Computed values

Calculations on the Σ7 (111) twist grain boundary in diamond-cubic Si with r²SCAN (remark: may depend on the cell's size) yield a shortest Si-Si distance of 2.28 Å.